Simulation summary

## H-covered Si(111), reaction AsH3(g) + H* → AsH2* + H2(g) (exchange with a surface group; the two bonds swap partners) at a surface Si atom, 1.15 nm² cell
HSE06-D3(BJ)//r²SCAN+rVV10 with a CCSD(T) cluster correction results
remark: not checked against measurements
ΔE_ads of the pre-reaction complex (negative when bound): -0.19 eV
final-state energy with the by-product desorbed, referenced to the isolated reactants: -0.46 eV
E(adsorbed products before desorption) − E(separated reactants): -0.52 eV
gaseous product desorption energy: 0.05 eV

## α-cristobalite SiO2(101) surface with a single-silanol density of 4.9 nm⁻², reaction O-H* + SiMe3(NC4H8) → O-SiMe3* + pyrrolidine (first ligand exchange), 1.63 nm² supercell
RPBE//r²SCAN+rVV10 results
remark: not checked against measurements
adsorption energy of the reactant before it reacts (negative values mean binding): 0.07 eV
energy change on going from the separated reactants to the separated products: -0.65 eV
E(separated products, best site found) − E(separated reactants): -0.61 eV